Simulation summary

| crystal | symmetry | theory | result |
|---|---|---|---|
| monoclinic potassium iron nickel arsenide (K3Fe4Ni2As6) | C2/m | r2SCAN meta-GGA | formation energy -0.4 eV per atom |
| monoclinic calcium lanthanum platinum oxide (CaLa2PtO6) | P21/c | r²SCAN+rVV10 | formation energy -2.8 eV per atom |
| trigonal Ge11Mg2O30Pb6 | P3 | a learned potential, at 300 K with vibrations, on a structure that the potential relaxed and DFT didn't | volume at 300 K with vibrations by a learned potential 12.94 Å³ per atom |
| orthorhombic HO2Rh | Pnnm | r²SCAN+D4 | calculated band gap 1.4 eV |
| orthorhombic zirconium boride (ZrB) | Pnma | DFT (PBE) | bulk modulus 171 GPa |
| rhombohedral Cl3Po6Rh | R-3c | HSE06 hybrid DFT | calculated least direct gap 1.33 eV |
| Pt2MnSi | I4/mmm | r2SCAN meta-GGA | formation energy -0.5 eV per atom |
| orthorhombic rubidium strontium bromide (RbSrBr3) | Cmcm | optB86b-vdW | volume 36 Å³ per atom |